Simulation summary

HSE06 on r2SCAN+rVV10 geometries run on P-doped 2H-MoS2 (P63/mmc, 6.25% of S sites substituted, 2.3×10²¹ cm⁻³), non-SOC calculation, bulk layered phase, ordered array of charge-neutral dopants, undoped lattice constants from r2SCAN+rVV10 (remark: this method missed its lab check) finished: optical effective mass along c (undoped host with as many holes in rigid bands) = 1.16 m_e, optical effective mass perpendicular to c (undoped host with as many holes in rigid bands) = 0.786 m_e
PBEsol ΔSCF on r2SCAN+rVV10 geometries run on pristine Cu(111), C atom (bonded to 3 H and Si) of intact adsorbed SiH3Me, areal coverage of 1.14 per square nanometer (remark: its lab check passed, but had no case like this) finished: core-level C 1s binding energy (from the Fermi level, calibrated to one measured line) = 284.01 eV